Simulation summary

1. (010)-oriented CsK2Cl3 surface in Immm, d_slab = 13.1 Å: optPBE-vdW (remark: doubtful: it includes the strain energy of another functional's geometry) surface energy γ 0.2 J m-2
2. MgS in Pmmn, neutral interstitial sulfur (S_{i}), 72-site supercell, μ_S at the S-rich limit: r2SCAN formation energy E_f 0.6 eV
3. Ti4Cu3Al in P4mm, neutral vacancy on the copper sublattice (V_{Cu}) (site 3 of 3), 32-atom supercell, referenced to the pure elements: r2SCAN+D3(BJ)-ATM formation energy E_f 1.3 eV
4. ScInN2 in Pmma: LDA (remark: doubtful: it includes the strain energy of another functional's geometry) E_f -1.1 eV atom⁻¹
5. (11-20)-oriented Pb2CdSTe2 surface in P-3m1, d_slab = 6.5 Å: PBEsol theoretical band gap 0.4 eV
6. (001)-oriented GeSi2 surface in Pmna, d_slab = 11.0 Å, hydrogen termination: LDA VBM depth below vacuum 4.8 eV
7. ordered Al0.125In0.375Ga0.5P0.75Sb0.25 in Pm: optB88-vdW (remark: doubtful: it includes the strain energy of another functional's geometry) alloy formation enthalpy from the R3m parent compounds In2Ga2P3Sb and Al2Ga2P3Sb 1.919 meV/atom
8. (100)-oriented Pd2PtGe2 surface in Cmc21, d_slab = 7.6 Å: HSEsol (remark: doubtful: it includes the strain energy of another functional's geometry) surface energy γ 1.4 J m-2
9. ScURe4 in P63mc: MACE-MPA-0 (machine-learned potential) Θ_D (elastic) 171.4 K
10. SnGe2 in I41/amd: MACE-MPA-0 (machine-learned potential) average volume per atom 27 A^3/atom
11. ordered In0.25Ga0.75S in R3m, substitutional tin on the gallium site (Sn_{Ga}) (site 1 of 3), 1 out of 12: HSE06+D3(BJ) (remark: doubtful) theoretical widest band gap in the vicinity of the Fermi level 1.231 eV, total magnetic moment per cell 0.250 Bohr magnetons, maximum spin magnetic moment on a single atom 0.013 Bohr magnetons
12. BaZrIr in P4/nmm, neutral vacancy on the barium sublattice (V_{Ba}), 24-atom supercell, referenced to the pure elements: PBEsol formation energy E_f 1.6 eV
13. Pd2GeO6 in C2/m, sheet, N = 2 layers: rVV10 theoretical direct band gap 1.532 eV
14. MgY3Zn4 in R-3m, substitutional indium on the magnesium site (In_{Mg}), 1 out of 4: r2SCAN+rVV10 density of states N(E) averaged over approximately E_F ± 0.4 eV 0.544 states/eV per atom
15. Hf3ZrTaS10 in P3m1, neutral vacancy on the sulfur sublattice (V_{S}) (site 4 of 10), 45-atom supercell, referenced to the pure elements: PBEsol (remark: doubtful: it includes the strain energy of another functional's geometry) formation energy E_f 2.3 eV
16. (100)-oriented TaVSi surface in P4/nmm, d_slab = 5.3 Å: PBEsol density of states N(E) averaged over approximately E_F ± 0.2 eV 0.835 states/eV per atom
17. Ru2Al3 in I4/mmm: r2SCAN density of states N(E) averaged over approximately E_F ± 0.4 eV 0.292 states/eV per atom
18. (10-10)-oriented Hf2GaN surface in P63/mmc, d_slab = 5.5 Å: HSE12 theoretical band gap 0.0 eV
19. Ag5Hg4P8Cl5 in C2/m, neutral vacancy on the phosphorus sublattice (V_{P}) (next to 1 Ag, 2 Hg and 1 P), 44-atom supercell, referenced to the pure elements: LDA (remark: doubtful: it includes the strain energy of another functional's geometry) formation energy E_f 2.7 eV
20. (100)-oriented RuFeSi surface in Cmcm, d_slab = 5.7 Å: rVV10+SOC work function Φ 5.0 eV
21. Hf4Zr2GaSb2 in Amm2: r2SCAN mean interatomic distance between zirconium and its 11 nearest neighbouring atoms 3.173 Å
22. PdSiGe2P2 in P1: PET-MAD-S 1.6 (machine-learned potential) K_0 95 GPa
23. (10-10)-oriented Ta2PdAl3 surface in P63/mmc, d_slab = 4.5 Å: HSE06 density of states N(E) averaged over approximately E_F ± 0.2 eV 0.622 states/eV per atom
24. ScPd6PbGe in P-6: HISS theoretical band gap 0.0 eV